DFT results

BEEF-vdW predicts that Ti<sub>2</sub>Cl<sub>3</sub>I<sub>3</sub> (Amm2) has a DOS within ~0.4 eV of E<sub>F</sub> of 0.910 states/eV per atom, a spin polarization P close to the Fermi level of 10.82 % and a max. atomic spin moment m<sub>s</sub> of 0.077 μ_B. r2SCAN gives CoCu<sub>2</sub>Al<sub>2</sub> (I4mm) a DOS within ~0.2 eV of E<sub>F</sub> of 0.403 states/eV per atom, a spin polarization P close to the Fermi level of -21.04 % and a max. atomic spin moment m<sub>s</sub> of 0.951 μ_B.